Relaxed structures from a DFT study of interstitial O in a stack of monoclinic HfO2(001) between Ti3AlC(001) electrodes

They can include metastable forms and reference structures, such as a clean host or a free molecule. Learned potentials proposed many of the starting structures, and made any amorphous part.

A periodic cell (Al24C16Hf60O121Ti56), relaxed in HSE06:
277
Lattice="11.465 0 0 0.1213 11.555 0 -0.1703 -0.0264 27.0617" pbc="T T T"
Ti 5.71 3.148 0.006
Al 8.51 8.832 0.033
Ti 11.422 8.788 0.022
Al 11.178 0.026 0.051
Ti 2.706 6.123 0.061
Al 8.381 3.126 0.245
Al 5.578 5.816 0.235
Al 2.687 8.813 0.257
Ti 1.179 1.607 1.848
Ti 4.02 1.62 1.846
Ti 7.018 10.254 1.785
Ti 1.248 4.452 1.898
C 8.332 0.137 1.994
C 2.58 0.163 1.964
Ti 6.854 1.531 2.02
Ti 4.047 4.431 2.013
Ti 7.024 7.407 1.953
Ti 9.84 7.373 1.953
C 5.56 8.821 2.011
Ti 4.2 10.316 2.023
Ti 9.865 10.252 1.956
Ti 9.765 1.604 2.08
C 5.506 3.026 2.094
C 11.229 3.033 2.062
C 2.675 5.918 2.111
C 8.404 5.929 2.053
Ti 1.198 7.302 2.135
C 11.305 8.82 2.06
Ti 6.96 4.479 2.221
Ti 9.868 4.534 2.154
Ti 4.144 7.339 2.153
Ti 1.308 10.237 2.17
Ti 8.239 0.033 4.085
Al 5.468 0.144 4.114
Al 11.194 0.163 4.08
Ti 2.693 0.279 4.07
Al 2.639 3.021 4.122
Al 8.367 3.01 4.138
Ti 11.379 3.072 4.139
Ti 11.168 8.749 4.116
Al 2.727 8.802 4.116
Al 8.428 8.825 4.104
Ti 5.703 8.914 4.099
Ti 5.369 2.92 4.168
Ti 2.594 5.77 4.168
Al 5.536 5.926 4.152
Al 11.275 5.917 4.166
Ti 8.471 6.065 4.175
Ti 1.267 10.273 6.006
Ti 9.798 1.568 6.081
Ti 6.963 4.481 6.135
Ti 4.134 7.368 6.106
C 8.342 0.131 6.161
C 2.604 0.156 6.152
Ti 6.865 1.517 6.24
C 11.226 3.043 6.22
Ti 9.865 4.536 6.206
C 2.675 5.917 6.243
Ti 1.221 7.327 6.231
C 5.575 8.823 6.16
C 11.299 8.803 6.178
Ti 9.824 10.202 6.219
Ti 4.203 10.312 6.201
Ti 1.229 1.644 6.284
C 5.524 3.025 6.251
Ti 4.039 4.412 6.277
C 8.392 5.933 6.311
Ti 7.069 7.454 6.285
Ti 4.067 1.57 6.422
Ti 9.841 7.383 6.393
Ti 1.226 4.471 6.471
Ti 7.009 10.268 6.457
Al 11.149 0.06 8.039
Al 8.425 3.009 7.994
Al 5.527 5.928 8.005
Al 2.722 8.893 7.982
Ti 2.361 -0.009 8.243
Ti 8.385 0.393 8.238
Ti 5.495 8.62 8.239
Ti 11.198 2.764 8.33
Al 2.713 3.07 8.278
Ti 5.583 3.311 8.307
Al 11.167 5.914 8.255
Ti 2.796 6.213 8.331
Ti 0.092 8.971 8.259
Al 5.394 0.09 8.38
Ti 8.408 5.574 8.448
Al 8.555 8.864 8.36
O 10.141 5.878 9.9
O 2.43 0.67 10.003
O 3.409 3.253 10.001
O 7.996 0.748 10.134
O 5.835 8.287 10.114
O 11.408 8.383 10.079
O 8.91 9.017 10.186
O 0.215 2.412 10.31
O 5.238 11.461 10.302
O 7.364 4.644 10.375
O 2.588 6.65 10.373
Hf 6.361 6.36 10.844
Hf 10.819 4.149 10.909
Hf 1.805 8.439 10.873
Hf 3.977 1.549 10.995
Hf 7.703 2.713 11.06
Hf 0.772 0.658 11.185
Hf 10.009 7.487 11.248
Hf 8.796 10.789 11.161
Hf 3.109 4.911 11.285
Hf 5.364 9.744 11.384
O 5.758 2.435 11.519
O 10.352 0.056 11.728
O 1.117 4.707 11.681
O 8.034 7.023 11.72
O 3.446 9.351 11.681
O 9.541 3.053 12.086
O 5.017 5.351 12.086
O 7.249 10.015 12.296
O 2.668 0.763 12.415
O 0.437 7.607 12.37
O 1.198 10.123 12.471
O 3.487 3.159 12.581
O 10.305 5.555 12.555
O 5.758 7.824 12.635
O 8.058 0.851 12.66
O 9.609 8.755 12.893
O 0.412 1.647 13.013
O 7.331 3.813 13.005
O 2.771 6.065 13.106
O 5.019 10.833 13.153
Hf 5.377 3.51 13.442
Hf 9.909 1.211 13.51
Hf 0.743 5.819 13.521
Hf 7.626 8.133 13.496
Hf 3.005 10.444 13.516
Hf 9 4.536 13.862
Hf 4.458 6.827 13.918
Hf 11.405 9.157 13.885
Hf 2.156 2.208 13.971
Hf 6.822 11.474 13.951
O 5.755 1.713 14.276
O 1.221 4.001 14.321
O 8.163 6.364 14.326
O 3.51 8.609 14.297
O 10.511 10.985 14.339
O 9.918 2.868 14.821
O 5.378 5.128 14.822
O 0.827 7.454 14.919
O 7.709 9.766 14.887
O 3.016 0.495 14.963
O 8.41 0.772 15.207
O 3.825 3.076 15.189
O 10.748 5.403 15.172
O 6.188 7.699 15.2
O 1.586 10.008 15.166
O 7.978 4.223 15.701
O 10.279 8.797 15.662
O 1.051 1.88 15.75
O 3.482 6.538 15.794
O 5.821 11.182 15.799
Hf 4.711 1.399 16.144
Hf 0.159 3.716 16.122
Hf 7.08 6.026 16.141
Hf 2.507 8.317 16.146
Hf 9.41 10.633 16.125
Hf 8.454 2.42 16.53
Hf 1.558 0.082 16.583
Hf 3.897 4.698 16.553
Hf 10.808 7.035 16.551
Hf 6.239 9.339 16.565
O 6.452 2.136 16.916
O 1.892 4.427 16.924
O 4.232 9.071 16.923
O 8.806 6.683 16.984
O 11.143 11.282 16.969
O 3.453 0.377 17.548
O 10.337 2.691 17.47
O 5.789 5.01 17.513
O 1.23 7.305 17.53
O 8.136 9.624 17.522
O 8.758 0.535 17.788
O 4.189 2.83 17.788
O 11.104 5.158 17.81
O 6.546 7.466 17.818
O 1.985 9.765 17.838
O 1.187 1.111 18.388
O 8.089 3.484 18.354
O 3.54 5.682 18.429
O 10.438 8.114 18.352
O 5.874 10.327 18.412
Hf 10.644 0.815 18.747
Hf 6.086 3.137 18.747
Hf 1.535 5.418 18.774
Hf 8.436 7.769 18.784
Hf 3.878 10.061 18.797
Hf 2.93 1.799 19.193
Hf 9.809 4.166 19.17
Hf 5.266 6.452 19.202
Hf 0.699 8.744 19.207
Hf 7.612 11.071 19.178
O 6.563 1.329 19.549
O 1.942 3.572 19.548
O 4.281 8.223 19.569
O 11.31 10.587 19.644
O 8.992 6.019 19.692
O 3.835 0.133 20.141
O 10.686 2.483 20.059
O 1.582 7.065 20.134
O 8.49 9.393 20.15
O 6.195 4.765 20.178
O 9.192 0.383 20.381
O 4.62 2.726 20.371
O 6.948 7.326 20.432
O 0.072 4.991 20.471
O 2.389 9.63 20.567
O 8.733 3.84 20.969
O 11.065 8.398 21.007
O 6.549 10.781 20.991
O 1.878 1.456 21.054
O 4.265 6.149 21.053
Hf 5.455 0.993 21.348
Hf 0.93 3.268 21.381
Hf 7.865 5.644 21.449
Hf 3.303 7.922 21.449
Hf 10.241 10.275 21.409
Hf 9.189 2.026 21.738
Hf 4.773 4.323 21.821
Hf 0.155 6.612 21.823
Hf 6.985 8.979 21.814
Hf 2.355 11.234 21.971
O 7.219 1.618 22.234
O 2.722 3.93 22.173
O 4.988 8.695 22.241
O 11.09 2.187 22.539
O 9.657 6 22.522
O 0.422 10.857 22.467
O 2.013 6.822 22.675
O 8.942 9.246 22.733
O 4.138 0.029 22.791
O 6.618 4.641 22.842
O 4.974 2.444 22.912
O 9.499 0.204 22.959
O 7.361 7.199 23.002
O 0.42 4.729 23.194
O 2.756 9.321 23.342
O 8.812 3.112 23.581
O 11.245 7.755 23.588
O 6.634 10.112 23.619
O 4.383 5.342 23.687
O 1.856 0.805 23.832
Hf 2.392 4.916 23.95
Hf 9.255 7.5 24.019
Hf 11.281 0.834 24.098
Hf 6.894 2.554 24.087
Hf 4.685 9.755 24.135
Hf 3.703 1.6 24.341
Hf 8.45 10.735 24.304
Hf 10.143 4.337 24.372
Hf 6.115 6.156 24.443
Hf 1.494 8.165 24.569
O 8.359 5.896 24.95
O 5.359 7.995 24.918
O 7.448 0.833 24.968
O 11.056 2.669 25.069
O 2.636 3.252 25.053
O 2.292 6.456 25.206
O 5.289 2.424 25.332
O 8.796 8.954 25.327
O 4.284 11.469 25.413
O 9.933 0.021 25.509
Ti 2.56 11.382 26.927
Al 5.216 0.062 27.034
Ti 8.263 0.452 26.968
Al 2.487 3.083 26.967
Ti 10.941 3.096 26.991
Ti 8.15 5.695 26.968
Al 11.043 5.897 27.027
Ti 5.275 8.487 26.951

A periodic cell (Al24C16Hf60O121Ti56), relaxed in HSE06:
277
Lattice="11.465 0 0 0.1213 11.555 0 -0.1703 -0.0264 27.0617" pbc="T T T"
Al 5.224 0.008 0.036
Ti 5.586 3.098 0.021
Al 8.363 8.834 0.031
Al 11.08 11.541 0.048
Ti 2.549 6.045 0.061
Al 5.413 5.768 0.22
Al 2.489 8.781 0.206
Al 8.253 3.087 0.253
Ti 1.029 1.553 1.821
Ti 6.838 10.198 1.84
Ti 3.871 1.552 1.855
Ti 1.076 4.392 1.891
C 2.423 0.104 1.977
C 8.171 0.075 2.029
Ti 6.735 1.512 2.018
Ti 3.881 4.379 2.017
Ti 6.86 7.347 1.965
Ti 9.684 7.29 1.956
C 11.13 8.746 2.047
C 5.388 8.753 1.999
Ti 3.998 10.219 2.022
Ti 9.686 10.176 1.991
Ti 9.64 1.502 2.062
C 5.338 2.976 2.095
C 11.068 2.968 2.067
Ti 9.698 4.454 2.141
C 2.5 5.855 2.109
C 8.244 5.864 2.079
Ti 1.04 7.253 2.071
Ti 3.976 7.269 2.119
Ti 1.097 10.211 2.085
Ti 6.785 4.439 2.233
Al 5.305 0.082 4.097
Al 11.04 0.1 4.09
Ti 2.492 0.207 4.065
Al 2.465 2.962 4.123
Al 2.538 8.73 4.096
Al 8.255 8.742 4.111
Ti 11.033 8.666 4.115
Ti 5.503 8.821 4.079
Ti 8.221 11.543 4.1
Ti 5.222 2.884 4.162
Al 8.215 2.941 4.152
Ti 11.201 3.004 4.153
Ti 2.416 5.721 4.165
Al 11.103 5.847 4.172
Al 5.357 5.867 4.159
Ti 8.3 5.961 4.196
Ti 1.118 10.187 6.015
Ti 9.637 1.487 6.133
Ti 6.779 4.401 6.145
Ti 3.944 7.298 6.126
C 5.383 8.746 6.14
C 2.44 0.089 6.155
C 8.175 0.06 6.178
Ti 6.701 1.442 6.239
C 5.353 2.945 6.245
C 11.055 2.97 6.24
C 11.127 8.729 6.194
Ti 9.684 10.138 6.173
Ti 4.027 10.245 6.16
Ti 1.065 1.576 6.287
Ti 3.878 4.367 6.267
Ti 9.663 4.428 6.258
C 2.506 5.842 6.255
C 8.214 5.862 6.336
Ti 1.046 7.248 6.262
Ti 6.855 7.35 6.272
Ti 6.823 10.187 6.315
Ti 3.89 1.516 6.377
Ti 9.681 7.287 6.436
Ti 1.051 4.406 6.466
Al 8.199 2.817 8.046
Al 2.541 8.858 7.97
Al 11.173 11.546 8.02
Al 5.348 5.835 8.11
Ti 8.286 0.07 8.243
Ti 5.313 8.594 8.209
Al 8.305 8.842 8.232
Al 5.291 0.038 8.301
Al 2.56 3.04 8.278
Ti 5.282 3.159 8.308
Al 11.039 5.826 8.269
Ti 11.356 8.908 8.293
Ti 2.378 11.512 8.263
Ti 11.083 2.688 8.358
Ti 2.594 6.174 8.374
Ti 8.131 5.378 8.479
O 8.404 9.927 9.683
O 3.602 3.191 9.886
O 2.494 0.689 10.007
O 10.536 5.882 10.034
O 8.126 1.139 10.056
O 5.81 8.368 10.065
O 11.241 8.612 10.228
O 0.258 2.368 10.305
O 5.335 11.493 10.291
O 2.543 6.729 10.416
O 7.659 4.958 10.517
Hf 6.437 6.523 10.843
Hf 1.812 8.554 10.835
Hf 4.073 1.553 11.006
Hf 11.016 4.121 10.97
Hf 7.774 2.986 11.07
Hf 0.854 0.638 11.223
Hf 3.249 4.97 11.169
Hf 8.732 11.156 11.155
Hf 10.191 7.37 11.384
Hf 5.453 9.794 11.395
O 5.847 2.553 11.472
O 8.162 7.378 11.573
O 10.395 0.135 11.744
O 1.297 4.67 11.723
O 3.506 9.411 11.657
O 5.127 5.43 12.048
O 9.629 3.153 12.145
O 7.344 10.127 12.338
O 2.737 0.802 12.422
O 0.605 7.644 12.395
O 3.581 3.19 12.534
O 1.258 10.204 12.47
O 10.459 5.601 12.608
O 5.872 7.896 12.611
O 8.098 0.998 12.694
O 0.492 1.705 13.023
O 7.402 3.923 13.031
O 9.75 8.704 12.995
O 2.912 6.095 13.098
O 5.091 10.908 13.148
Hf 5.444 3.58 13.424
Hf 9.996 1.271 13.531
Hf 0.924 5.859 13.544
Hf 7.756 8.24 13.494
Hf 3.091 10.493 13.514
Hf 9.11 4.583 13.889
Hf 4.564 6.889 13.905
Hf 0.038 9.208 13.913
Hf 6.777 -0.01 13.977
Hf 2.253 2.264 13.963
O 5.824 1.78 14.266
O 1.324 4.044 14.346
O 8.234 6.417 14.259
O 3.607 8.664 14.29
O 10.593 11.036 14.345
O 5.471 5.191 14.815
O 10.017 2.912 14.851
O 0.935 7.497 14.939
O 7.812 9.831 14.91
O 3.111 0.552 14.963
O 8.497 0.826 15.215
O 3.91 3.143 15.174
O 10.848 5.447 15.192
O 6.288 7.769 15.191
O 1.69 10.064 15.169
O 8.085 4.286 15.709
O 10.409 8.865 15.71
O 1.157 1.933 15.761
O 3.581 6.596 15.787
O 5.904 11.238 15.806
Hf 4.791 1.461 16.14
Hf 0.253 3.763 16.141
Hf 7.166 6.086 16.12
Hf 2.602 8.368 16.149
Hf 9.505 10.687 16.142
Hf 8.549 2.471 16.54
Hf 3.992 4.759 16.549
Hf 1.653 0.135 16.588
Hf 10.905 7.076 16.561
Hf 6.338 9.389 16.575
O 6.541 2.187 16.907
O 1.989 4.492 16.921
O 4.33 9.122 16.922
O 8.892 6.747 16.962
O 11.239 11.352 16.963
O 10.43 2.738 17.483
O 5.889 5.061 17.5
O 1.332 7.351 17.542
O 8.234 9.671 17.543
O 3.551 0.428 17.556
O 8.848 0.581 17.795
O 4.277 2.881 17.78
O 11.198 5.201 17.816
O 6.636 7.515 17.809
O 2.077 9.809 17.834
O 1.283 1.142 18.406
O 8.178 3.523 18.354
O 3.64 5.727 18.431
O 10.531 8.127 18.374
O 5.966 10.373 18.424
Hf 6.178 3.178 18.74
Hf 10.735 0.852 18.757
Hf 1.631 5.472 18.773
Hf 8.526 7.804 18.79
Hf 3.969 10.097 18.792
Hf 3.025 1.844 19.196
Hf 9.901 4.201 19.175
Hf 5.371 6.497 19.201
Hf 0.791 8.781 19.212
Hf 7.706 11.11 19.195
O 2.028 3.611 19.526
O 6.657 1.37 19.553
O 4.376 8.262 19.562
O 11.368 10.606 19.625
O 9.074 6.049 19.686
O 10.781 2.518 20.057
O 1.683 7.102 20.146
O 3.908 0.161 20.161
O 6.286 4.799 20.165
O 8.593 9.428 20.177
O 9.274 0.423 20.386
O 4.713 2.754 20.361
O 7.045 7.37 20.424
O 0.159 5.042 20.461
O 2.485 9.657 20.542
O 8.807 3.866 20.961
O 11.163 8.43 21.014
O 6.657 10.823 21.017
O 1.972 1.503 21.071
O 4.376 6.191 21.058
Hf 5.554 1.032 21.357
Hf 1.018 3.323 21.354
Hf 7.94 5.674 21.45
Hf 3.416 7.958 21.444
Hf 10.301 10.297 21.414
Hf 9.24 2.061 21.743
Hf 4.869 4.344 21.811
Hf 0.244 6.653 21.831
Hf 7.115 9.021 21.859
Hf 2.489 11.251 21.92
O 2.818 3.965 22.134
O 5.104 8.746 22.235
O 7.29 1.659 22.258
O 0.527 10.921 22.366
O 11.131 2.325 22.543
O 9.751 5.982 22.532
O 2.114 6.868 22.681
O 4.257 0.047 22.793
O 6.69 4.676 22.831
O 9.081 9.241 22.791
O 5.044 2.473 22.919
O 9.573 0.244 22.964
O 7.45 7.212 22.977
O 0.563 4.743 23.153
O 2.856 9.341 23.302
O 8.861 3.156 23.598
O 11.34 7.792 23.603
O 4.449 5.338 23.672
O 6.795 10.086 23.693
O 1.952 0.734 23.829
Hf 2.505 4.892 23.943
Hf -0.053 0.831 23.96
Hf 6.981 2.547 24.137
Hf 9.326 7.413 24.056
Hf 4.807 9.789 24.13
Hf 3.774 1.589 24.34
Hf 10.348 4.233 24.312
Hf 6.157 6.195 24.443
Hf 8.667 10.685 24.44
Hf 1.614 8.142 24.502
O 5.358 8.003 24.911
O 7.628 0.817 24.989
O 2.652 3.209 25.025
O 8.18 6.02 25.048
O 11.14 2.559 25.09
O 2.282 6.415 25.2
O 5.352 2.346 25.338
O 10.655 11.169 25.288
O 9.019 8.841 25.434
O 4.26 11.442 25.421
Ti 7.851 0.386 27.03
Al 2.373 3.012 26.961
Ti 10.833 2.998 26.987
Ti 7.959 5.669 26.993
Al 10.865 5.799 26.968
Ti 5.141 8.446 26.952
Ti 2.508 11.392 26.959
Ti 11.033 8.664 27.052

A periodic cell (Al24C16Hf60O120Ti56), relaxed in HSE06:
276
Lattice="11.465 0 0 0.1213 11.555 0 -0.1703 -0.0264 27.0617" pbc="T T T"
Al 11.177 0.021 0.047
Ti 5.709 3.143 0.005
Al 8.51 8.83 0.032
Ti 11.427 8.781 0.026
Ti 2.7 6.119 0.061
Al 8.38 3.123 0.244
Al 5.576 5.812 0.234
Al 2.687 8.808 0.258
Ti 4.018 1.616 1.847
Ti 7.017 10.249 1.787
Ti 1.177 1.601 1.851
Ti 1.248 4.447 1.901
C 8.331 0.133 1.994
C 2.579 0.158 1.965
Ti 6.852 1.526 2.021
Ti 4.046 4.428 2.012
Ti 7.022 7.402 1.952
Ti 9.836 7.37 1.958
C 5.559 8.816 2.014
Ti 9.865 10.248 1.954
Ti 4.199 10.311 2.023
Ti 9.763 1.6 2.081
C 5.504 3.021 2.092
C 11.227 3.028 2.063
C 2.674 5.914 2.111
C 8.402 5.924 2.056
Ti 1.195 7.296 2.141
C 11.304 8.816 2.061
Ti 6.959 4.475 2.22
Ti 9.867 4.53 2.156
Ti 4.143 7.335 2.153
Ti 1.308 10.232 2.172
Ti 8.24 0.028 4.087
Al 5.468 0.137 4.114
Al 11.192 0.16 4.082
Ti 2.692 0.273 4.072
Al 2.636 3.017 4.122
Al 8.363 3.007 4.139
Ti 11.375 3.067 4.14
Ti 11.166 8.747 4.117
Al 2.729 8.797 4.118
Al 8.426 8.82 4.107
Ti 5.703 8.904 4.102
Ti 5.366 2.914 4.165
Ti 2.596 5.766 4.169
Al 5.536 5.92 4.154
Al 11.272 5.912 4.169
Ti 8.466 6.059 4.18
Ti 1.268 10.269 6.007
Ti 9.792 1.566 6.086
Ti 6.961 4.475 6.143
Ti 4.137 7.359 6.112
C 8.34 0.126 6.165
C 2.603 0.151 6.154
Ti 6.858 1.508 6.238
C 5.521 3.021 6.241
C 11.224 3.038 6.222
Ti 9.861 4.529 6.211
C 2.673 5.914 6.246
Ti 1.223 7.326 6.227
C 5.575 8.816 6.165
C 11.298 8.8 6.177
Ti 9.825 10.2 6.224
Ti 4.204 10.307 6.202
Ti 1.227 1.639 6.284
Ti 4.037 4.41 6.279
C 8.391 5.926 6.322
Ti 7.066 7.443 6.296
Ti 4.064 1.565 6.422
Ti 9.839 7.378 6.392
Ti 1.223 4.469 6.469
Ti 7.011 10.258 6.459
Al 11.15 0.061 8.038
Al 8.414 3.001 8.003
Al 5.524 5.912 8.031
Al 2.727 8.889 7.983
Ti 8.383 0.385 8.243
Ti 5.501 8.613 8.247
Ti 2.48 11.542 8.245
Ti 11.197 2.763 8.33
Al 2.705 3.071 8.278
Ti 5.57 3.278 8.29
Al 11.17 5.917 8.255
Ti 2.79 6.21 8.334
Ti 0.095 8.971 8.254
Al 5.397 0.086 8.38
Al 8.558 8.856 8.36
Ti 8.414 5.563 8.466
O 10.154 5.883 9.903
O 2.439 0.671 10.002
O 3.395 3.258 10.002
O 8.013 0.741 10.132
O 5.871 8.304 10.12
O 11.419 8.375 10.066
O 8.933 9.029 10.189
O 0.227 2.429 10.306
O 5.246 11.467 10.306
O 7.438 4.692 10.423
O 2.574 6.66 10.372
Hf 10.82 4.16 10.915
Hf 6.384 6.376 10.864
Hf 1.805 8.458 10.873
Hf 3.982 1.559 10.992
Hf 7.715 2.718 11.057
Hf 0.781 0.678 11.185
Hf 8.817 10.779 11.184
Hf 3.114 4.925 11.283
Hf 10.019 7.506 11.253
Hf 5.376 9.753 11.388
O 5.763 2.459 11.494
O 10.36 0.104 11.712
O 1.12 4.717 11.683
O 8.057 7.091 11.745
O 3.457 9.358 11.678
O 9.549 3.048 12.09
O 5.023 5.357 12.089
O 7.269 10.006 12.313
O 2.676 0.77 12.415
O 0.386 7.631 12.384
O 1.203 10.12 12.463
O 3.493 3.168 12.58
O 10.307 5.543 12.558
O 5.758 7.82 12.635
O 8.056 0.861 12.658
O 0.421 1.653 13.021
O 7.336 3.807 13.011
O 2.765 6.083 13.098
O 5.029 10.833 13.158
Hf 5.382 3.517 13.441
Hf 9.91 1.222 13.501
Hf 0.738 5.819 13.524
Hf 7.613 8.134 13.515
Hf 3.006 10.446 13.515
Hf 9.001 4.536 13.867
Hf 4.454 6.829 13.92
Hf 11.387 9.152 13.861
Hf 2.165 2.215 13.972
Hf 6.828 11.48 13.953
O 5.752 1.716 14.27
O 1.225 4.009 14.323
O 8.149 6.357 14.326
O 3.514 8.613 14.295
O 10.474 10.96 14.296
O 9.921 2.869 14.824
O 5.377 5.129 14.823
O 0.83 7.457 14.915
O 7.711 9.767 14.889
O 3.022 0.501 14.961
O 8.415 0.773 15.205
O 3.827 3.08 15.19
O 10.747 5.404 15.173
O 6.179 7.7 15.21
O 1.594 10.018 15.164
O 10.258 8.785 15.618
O 7.98 4.223 15.706
O 1.056 1.885 15.75
O 3.478 6.54 15.791
O 5.827 11.186 15.802
Hf 4.711 1.401 16.143
Hf 0.159 3.717 16.123
Hf 7.078 6.025 16.144
Hf 2.502 8.322 16.141
Hf 9.405 10.629 16.114
Hf 8.455 2.42 16.532
Hf 10.806 7.037 16.541
Hf 1.561 0.084 16.579
Hf 3.896 4.702 16.554
Hf 6.235 9.341 16.569
O 6.453 2.138 16.914
O 1.892 4.428 16.925
O 4.229 9.073 16.924
O 11.14 11.285 16.948
O 8.806 6.685 16.98
O 3.454 0.378 17.547
O 10.338 2.692 17.471
O 5.788 5.01 17.515
O 1.226 7.308 17.526
O 8.136 9.626 17.518
O 8.758 0.535 17.785
O 4.189 2.831 17.788
O 11.103 5.16 17.808
O 6.547 7.466 17.822
O 1.982 9.767 17.837
O 10.436 8.126 18.335
O 1.185 1.108 18.387
O 8.09 3.483 18.356
O 3.539 5.685 18.429
O 5.873 10.326 18.415
Hf 10.643 0.815 18.741
Hf 6.086 3.138 18.747
Hf 1.533 5.42 18.773
Hf 8.436 7.769 18.781
Hf 3.874 10.061 18.797
Hf 2.929 1.8 19.191
Hf 9.81 4.166 19.17
Hf 5.265 6.453 19.204
Hf 0.698 8.744 19.202
Hf 7.612 11.072 19.176
O 6.562 1.33 19.548
O 1.94 3.572 19.546
O 4.28 8.224 19.569
O 11.305 10.586 19.637
O 8.993 6.021 19.69
O 3.833 0.134 20.141
O 10.685 2.481 20.057
O 1.58 7.066 20.132
O 8.489 9.394 20.146
O 6.195 4.765 20.178
O 9.191 0.383 20.378
O 4.619 2.726 20.37
O 6.947 7.325 20.432
O 0.071 4.991 20.471
O 2.387 9.63 20.564
O 8.734 3.841 20.969
O 11.061 8.397 21.002
O 6.549 10.781 20.99
O 1.876 1.457 21.051
O 4.264 6.15 21.054
Hf 5.455 0.993 21.347
Hf 0.929 3.267 21.38
Hf 7.863 5.644 21.448
Hf 3.302 7.923 21.448
Hf 10.239 10.274 21.404
Hf 9.188 2.025 21.736
Hf 4.772 4.323 21.82
Hf 0.152 6.612 21.823
Hf 6.982 8.98 21.812
Hf 2.354 11.235 21.967
O 7.218 1.616 22.234
O 2.721 3.931 22.172
O 4.987 8.695 22.241
O 11.088 2.187 22.539
O 9.656 5.999 22.521
O 0.421 10.856 22.461
O 2.011 6.824 22.674
O 8.941 9.245 22.73
O 4.137 0.029 22.789
O 6.617 4.641 22.842
O 4.973 2.444 22.91
O 9.498 0.202 22.956
O 7.359 7.198 23
O 0.419 4.728 23.194
O 2.756 9.322 23.34
O 8.81 3.11 23.582
O 11.242 7.753 23.592
O 6.632 10.112 23.616
O 4.382 5.341 23.687
O 1.854 0.81 23.822
Hf 2.391 4.916 23.951
Hf 9.25 7.498 24.016
Hf 11.281 0.829 24.097
Hf 6.892 2.55 24.087
Hf 4.685 9.756 24.134
Hf 3.7 1.599 24.338
Hf 8.449 10.734 24.3
Hf 10.146 4.33 24.37
Hf 6.114 6.157 24.443
Hf 1.495 8.167 24.566
O 5.357 7.995 24.918
O 7.441 0.828 24.97
O 8.354 5.898 24.952
O 11.058 2.665 25.069
O 2.634 3.251 25.053
O 2.288 6.457 25.206
O 5.286 2.422 25.331
O 8.791 8.953 25.324
O 4.276 11.468 25.411
O 9.924 0.022 25.508
Ti 2.551 11.374 26.929
Al 5.212 0.056 27.033
Ti 8.257 0.452 26.968
Al 2.486 3.079 26.968
Ti 10.94 3.089 26.992
Ti 8.15 5.695 26.969
Al 11.04 5.89 27.033
Ti 5.276 8.485 26.952
